Computed values

Formula  System  Functional  Remark  Lowest hopping barrier (single jump) [eV]
Ge atom inserted into amorphous Ni$_{55}$W$_{45}$  seeded in the largest open-volume sites and relaxed, site-averaged  DFT-r2SCAN  this method missed its lab check; a learned potential made the glass; other atoms move most in some hops; some hops end in hardly any well; single hops understate the barrier to diffusion  1.75
Sn atom inserted into amorphous Ta$_{2}$N  seeded in the largest open-volume sites and relaxed, site-averaged  RPBE on r²SCAN geometries  the same calculation in r2SCAN missed its lab check; a learned potential made the glass; single hops understate the barrier to diffusion  1.97
La atom inserted into amorphous NbN  seeded in the largest open-volume sites and relaxed, site-averaged  PBEsol on r²SCAN geometries  the same calculation in r2SCAN missed its lab check; a learned potential made the glass; other atoms move most in some hops; single hops understate the barrier to diffusion  1.84